First-principles data

IrLa₄PTe₂ (space group P2/m, monoclinic) | r2SCAN+rVV10 | plasma frequency: 2.08 eV | rms Fermi velocity: 2.63 ×10⁵ m/s | resistivity times mean free path: 31.8 ×10⁻¹⁶ Ω m² | lowest plasma frequency: 1.60 eV | highest plasma frequency: 2.28 eV | resistivity times mean free path along best axis: 26.4 ×10⁻¹⁶ Ω m²
PtNiMg₄La₂ (space group Amm2, orthorhombic) | r2SCAN meta-GGA | plasma frequency: 3.07 eV | rms Fermi velocity: 3.78 ×10⁵ m/s | resistivity times mean free path: 21.9 ×10⁻¹⁶ Ω m² | lowest plasma frequency: 2.02 eV | highest plasma frequency: 4.08 eV | resistivity times mean free path along best axis: 13.7 ×10⁻¹⁶ Ω m²
CuRu₃Sc₄ (space group P4/mmm, tetragonal) | r2SCAN meta-GGA | plasma frequency: 4.82 eV | rms Fermi velocity: 5.49 ×10⁵ m/s | resistivity times mean free path: 12.9 ×10⁻¹⁶ Ω m² | lowest plasma frequency: 4.68 eV | highest plasma frequency: 5.09 eV | resistivity times mean free path along best axis: 12.9 ×10⁻¹⁶ Ω m²
HfMn3Pt12 (space group P4/mmm) | r2SCAN meta-GGA | plasma frequency: 4.24 eV | rms Fermi velocity: 3.89 ×10⁵ m/s | resistivity times mean free path: 12.2 ×10⁻¹⁶ Ω m² | lowest plasma frequency: 3.75 eV | highest plasma frequency: 4.47 eV | resistivity times mean free path along best axis: 11.1 ×10⁻¹⁶ Ω m²
SnAl₂Y₂ (space group P4/mbm, tetragonal) | r2SCAN meta-GGA | plasma frequency: 3.12 eV | rms Fermi velocity: 5.26 ×10⁵ m/s | resistivity times mean free path: 28.4 ×10⁻¹⁶ Ω m² | lowest plasma frequency: 2.63 eV | highest plasma frequency: 3.34 eV | resistivity times mean free path along best axis: 26.4 ×10⁻¹⁶ Ω m²
Sc3GaO (space group C2/m) | r2SCAN meta-GGA | plasma frequency: 2.34 eV | rms Fermi velocity: 2.82 ×10⁵ m/s | resistivity times mean free path: 27.2 ×10⁻¹⁶ Ω m² | lowest plasma frequency: 1.74 eV | highest plasma frequency: 2.96 eV | resistivity times mean free path along best axis: 19.2 ×10⁻¹⁶ Ω m²
Pt₅CaAs (space group P4/mmm, tetragonal) | r2SCAN meta-GGA | plasma frequency: 4.41 eV | rms Fermi velocity: 6.42 ×10⁵ m/s | resistivity times mean free path: 17.9 ×10⁻¹⁶ Ω m² | lowest plasma frequency: 3.92 eV | highest plasma frequency: 4.63 eV | resistivity times mean free path along best axis: 16.2 ×10⁻¹⁶ Ω m²
Pt₂RhB (space group Cm, monoclinic) | r2SCAN meta-GGA | plasma frequency: 5.32 eV | rms Fermi velocity: 4.87 ×10⁵ m/s | resistivity times mean free path: 8.98 ×10⁻¹⁶ Ω m² | lowest plasma frequency: 4.25 eV | highest plasma frequency: 6.68 eV | resistivity times mean free path along best axis: 5.44 ×10⁻¹⁶ Ω m²
AlIr₅Y₂B₂ (space group P4/mbm, tetragonal) | r2SCAN meta-GGA | plasma frequency: 2.09 eV | rms Fermi velocity: 3.55 ×10⁵ m/s | resistivity times mean free path: 44.3 ×10⁻¹⁶ Ω m² | lowest plasma frequency: 1.77 eV | highest plasma frequency: 2.62 eV | resistivity times mean free path along best axis: 25.5 ×10⁻¹⁶ Ω m²
La₂SiC (space group P1, triclinic) | r2SCAN meta-GGA | plasma frequency: 1.01 eV | rms Fermi velocity: 1.39 ×10⁵ m/s | resistivity times mean free path: 72.3 ×10⁻¹⁶ Ω m² | lowest plasma frequency: 0.91 eV | highest plasma frequency: 1.10 eV | resistivity times mean free path along best axis: 61.4 ×10⁻¹⁶ Ω m²
Sn₂Li₅ (space group R3̄m, rhombohedral) | r2SCAN meta-GGA | plasma frequency: 4.24 eV | rms Fermi velocity: 8.93 ×10⁵ m/s | resistivity times mean free path: 25.0 ×10⁻¹⁶ Ω m² | lowest plasma frequency: 3.89 eV | highest plasma frequency: 4.40 eV | resistivity times mean free path along best axis: 23.7 ×10⁻¹⁶ Ω m²
RuMnBiO₆ (space group P4₂nm, tetragonal) | r2SCAN+U | plasma frequency: 0.87 eV | rms Fermi velocity: 2.29 ×10⁵ m/s | resistivity times mean free path: 159 ×10⁻¹⁶ Ω m² | lowest plasma frequency: 0.80 eV | highest plasma frequency: 1.00 eV | resistivity times mean free path along best axis: 115 ×10⁻¹⁶ Ω m²